Computed values

| Crystal | Symmetry | System | Method | Remark | Result |
|---|---|---|---|---|---|
| one Bi atom on free-standing monolayer h-BN with a single N vacancy | - | - | RPBE on r2SCAN+rVV10 geometries | the same calculation in r2SCAN+rVV10 missed its lab check | binding energy at the most stable site, relative to the free atom (positive = bound) 2.75 eV; energy of the transition state for crossing the sheet, with the free atom as zero 5.09 eV; energy at the most stable site relative to an adatom on the pristine sheet -2.87 eV; saddle-point energy for permeation through the sheet, relative to an adatom on the pristine sheet 4.97 eV |
| formation of MoO(NH)* and H* from MoO(NH2)* on the Mo/N-terminated β-Mo2N(001) slab | - | - | harmonic transition-state theory on optB88-vdW//rev-vdW-DF2 | the same calculation in rev-vdW-DF2 missed its lab check on barriers; the program warned about an electronic state | log10 of the rate constant of the forward reaction in s⁻¹ at 200 °C 2.2; log10 of the rate constant of the forward reaction in s⁻¹ at 300 °C 4.1; log10 of the rate constant of the forward reaction in s⁻¹ at 400 °C 5.5; log10 of the backward rate constant in site⁻¹ s⁻¹ at 300 °C and unit coverages 2.6 |
| amorphous 3:1:1 indium-gallium-zinc oxide | - | O atom (bonded to 1 In, 1 Ga and 1 Zn; 2.98 Å from the defect) at an O vacancy (charge 0; the missing O was bonded to 2 In and 1 Zn; nearest metals In at 2.0 Å, Zn at 2.1 Å, In at 2.6 Å, In at 2.7 Å and Ga at 3.4 Å) | LAK on r2SCAN geometries | such values missed their lab check; a learned potential made the glass; it may ionize in a larger cell | oxygen-17 quadrupolar coupling C_Q -2.71 MHz |
| monoclinic ZrO2 | - | Sb-for-Zr substitution, lowest-energy configuration for each charge state | hybrid DFT (HSE06) | not checked against measurements | lowest eigenvalue of the elastic dipole tensor in charge state +1, with the Fermi level at the VBM (positive for lattice expansion) -8.5 eV; intermediate principal component of the defect elastic dipole in charge state +1, Fermi energy at the valence-band maximum, positive for a defect that expands the host -0.9 eV; highest elastic dipole principal value for the defect with charge +1, Fermi level at the top of the valence band (expansion positive) 7.2 eV |
| two-atom system of uncharged Ca and Se in free space | - | state: lowest found, energy reference: free atoms | scalar-relativistic Hartree-Fock | not checked against measurements | E_int at R = 1.2 Å 56.82 eV; E_int at R = 1.3 Å 39.21 eV; E_int at R = 1.4 Å 27.26 eV; E_int at R = 1.5 Å 19.15 eV; E_int at R = 1.6 Å 13.39 eV; E_int at R = 1.8 Å 5.723 eV |
| monoclinic HfO2 | - | defect pair of F in an interstitial position and H in an interstitial position, charge +1, C1 symmetry, local vibrational mode: the 2nd highest of 3, a bend or wag of H across its bond to O | PBEsol at r2SCAN's lattice | - | ω_harm 895 cm-1 |
| α-cristobalite SiO2(101) with 4.9 single silanols per nm² | - | reaction O-WF5* + GeH4 → O-WHF4* + GeH3F (ligand swap with a co-reactant; following O-H* + WF6 → O-WF5* + HF; the grafted W is bonded to one O of the surface), 1.63 nm² cell | transition-state theory on r2SCAN+rVV10 | not checked against measurements; the products lie above the transition state | log10 of the reaction rate per free site in s⁻¹ from the gas at 1 Torr and 100 °C -13.7; log10 of the reaction rate per free site in s⁻¹ from the gas at 1 Torr and 200 °C -10.4; log10 of the reaction rate per free site in s⁻¹ from the gas at 1 Torr and 300 °C -8.3; log10 of the reaction rate per free site in s⁻¹ from the gas at 1 Torr and 400 °C -6.8; log10(k/s⁻¹) from the adsorbed state at 100 °C -7.3; log10(k/s⁻¹) from the adsorbed state at 200 °C -3.5 |
| IrAl | Pm-3m | freestanding 0.75 nm (100) film, 5 atomic layers, Al-terminated on both sides, T = 300 K, transport along [011] | DFT (r2SCAN) | not checked against measurements; magnetic here, unlike the bulk, perhaps spuriously | ballistic-limit G/W 3.99 G₀/nm; ballistic conductance normalised to cross-sectional area 0.413 ×10¹⁵ S/m²; ballistic conductance per area normalized to the bulk value 1.35; conductivity normalised by its bulk value at the same constant τ 0.947; relative contribution of the higher-conductance spin channel to the ballistic conductance 50 % |
| gas-phase dissociation C2H3F → CH2=CF + H | - | parent molecule: fluoroethylene | r2SCAN-D4//ωB97X-D3(BJ) | not checked against measurements | bond dissociation energy at 0 K 4.54 eV |
| NbPtGe | Pnma | relaxed using the r2SCAN functional, b the shortest axis and c the longest | LAK | - | a-axis ρ₀λ figure of merit in the constant-mean-free-path approximation 21.4 ×10⁻¹⁶ Ω m²; product of bulk resistivity and electron mean free path for current along b, with constant mean free path 22.0 ×10⁻¹⁶ Ω m²; ρλ along the c axis at constant λ 18.4 ×10⁻¹⁶ Ω m²; ρ·λ (constant-MFP model, with ρ taken as 3/Tr σ) 20.5 ×10⁻¹⁶ Ω m² |
| the aqueous equilibrium [MoO4]²⁻ + C9H7NO ⇌ [MoO3(C9H6NO)(OH)]²⁻ | - | ligand, in any protonation state: 8-hydroxyquinolinate | PBE0-D3(BJ)/SMD//B3LYP-D4 with no outer waters | not checked against measurements, and ωB97M-V/SMD's mean absolute error on binding constants is 8.1 log units | logarithmic equilibrium constant log K at 25 °C -7.3 |
| β-Si3N4(0001) with 6.0 NH2 and 6.0 NH per nm² | - | band of the antisymmetric N-H stretch of NH2 bonded to Si (2 modes per cell) at the reacting site after the step N-H* + Hf(NMe2)4 → N-Hf(NMe2)3* + HNMe2, 1.5 nm² cell | DFT-PBEsol | not checked against measurements; the product may have lower forms; rough, from few k-points | IIR per cell (in-plane, x + y) 49 km/mol |